Calculated properties

gaseous WCl5(py), name: pentachloro(pyridine)tungsten by ωB97X-D3(BJ) => zero-point energy correction 2.705 eV
gaseous WO2(NEt2)2⁺, doublet, cation of: bis(diethylamido)dioxotungsten by ωB97X-D3(BJ) => zero-point energy correction 7.790 eV